First-principles data

[r²SCAN] Ca3Zn8Ga in R3m: mean Bader basin volume (Ca) = 14.0 Å³, mean Bader basin volume (Zn) = 19.8 Å³, mean Bader basin volume (Ga) = 23.3 Å³
[r2SCAN+U] Rb4Cu3HgF12 in Im-3m: mean Bader basin volume (Rb) = 22.6 Å³, mean Bader basin volume (Cu) = 8.7 Å³, mean Bader basin volume (Hg) = 16.7 Å³, mean Bader basin volume (F) = 13.5 Å³
[r²SCAN] Pt3Bi2S2 in I213: mean Bader basin volume (Pt) = 21.1 Å³, mean Bader basin volume (Bi) = 23.9 Å³, mean Bader basin volume (S) = 21.1 Å³
[r2SCAN+rVV10] ScPTe in Pmm2: mean Bader basin volume (Sc) = 11.2 Å³, mean Bader basin volume (P) = 19.8 Å³, mean Bader basin volume (Te) = 42.4 Å³
[r²SCAN] Ba6HfO8 in Fm-3m: mean Bader basin volume (Ba) = 25.5 Å³, mean Bader basin volume (Hf) = 10.5 Å³, mean Bader basin volume (O) = 17.3 Å³
[r²SCAN] Mg2SbO2(AsO4) in Cmcm: mean Bader basin volume (Mg) = 5.0 Å³, mean Bader basin volume (Sb) = 20.0 Å³, mean Bader basin volume (As) = 7.3 Å³, mean Bader basin volume (O) = 15.4 Å³
[r²SCAN] LaScNiP2 in P63mc: mean Bader basin volume (La) = 21.4 Å³, mean Bader basin volume (Sc) = 10.4 Å³, mean Bader basin volume (Ni) = 13.9 Å³, mean Bader basin volume (P) = 24.7 Å³
[r²SCAN] Pr2Ni7P4 in Pmn21: mean Bader basin volume (Pr) = 18.8 Å³, mean Bader basin volume (Ni) = 11.8 Å³, mean Bader basin volume (P) = 15.9 Å³